Computed values

NaBaBi intermetallic [#189] by r2SCAN+rVV10 => Na root mean square displacement (1D RMSD) at 0 K 0.075 angstrom, Ba root mean square displacement (1D RMSD) at 0 K 0.043 angstrom, Bi root mean square displacement (1D RMSD) at 0 K 0.038 angstrom
YCuSnSe3 [P21/m] by r2SCAN => Y root mean square displacement (1D RMSD) at 0 K 0.043 angstrom, Cu root mean square displacement (1D RMSD) at 0 K 0.057 angstrom, Sn root mean square displacement (1D RMSD) at 0 K 0.048 angstrom, Se root mean square displacement (1D RMSD) at 0 K 0.045 angstrom
SrAl4O7 [Pmn21] by r2SCAN => Sr root mean square displacement (1D RMSD) at 0 K 0.051 angstrom, Al root mean square displacement (1D RMSD) at 0 K 0.045 angstrom, O root mean square displacement (1D RMSD) at 0 K 0.059 angstrom
K1 P2 S6 Sm1 [#4] by r2SCAN => K root mean square displacement (1D RMSD) at 0 K 0.070 angstrom, Sm root mean square displacement (1D RMSD) at 0 K 0.038 angstrom, P root mean square displacement (1D RMSD) at 0 K 0.048 angstrom, S root mean square displacement (1D RMSD) at 0 K 0.057 angstrom
Ge5Si11 [Cm] by r2SCAN => Ge root mean square displacement (1D RMSD) at 0 K 0.040 angstrom, Si root mean square displacement (1D RMSD) at 0 K 0.048 angstrom
LiCu2BP2O8(OH)2 [C2/c] by r2SCAN => Li root mean square displacement (1D RMSD) at 0 K 0.099 angstrom, Cu root mean square displacement (1D RMSD) at 0 K 0.043 angstrom, H root mean square displacement (1D RMSD) at 0 K 0.149 angstrom, B root mean square displacement (1D RMSD) at 0 K 0.053 angstrom, P root mean square displacement (1D RMSD) at 0 K 0.040 angstrom, O root mean square displacement (1D RMSD) at 0 K 0.057 angstrom
barium holmium palladium oxide BaHo2PdO5 [#127] by r2SCAN => Ba root mean square displacement (1D RMSD) at 0 K 0.036 angstrom, Ho root mean square displacement (1D RMSD) at 0 K 0.030 angstrom, Pd root mean square displacement (1D RMSD) at 0 K 0.031 angstrom, O root mean square displacement (1D RMSD) at 0 K 0.059 angstrom
C2H3K2O5P [#14] by r2SCAN+rVV10 => K root mean square displacement (1D RMSD) at 0 K 0.062 angstrom, H root mean square displacement (1D RMSD) at 0 K 0.128 angstrom, C root mean square displacement (1D RMSD) at 0 K 0.060 angstrom, P root mean square displacement (1D RMSD) at 0 K 0.049 angstrom, O root mean square displacement (1D RMSD) at 0 K 0.070 angstrom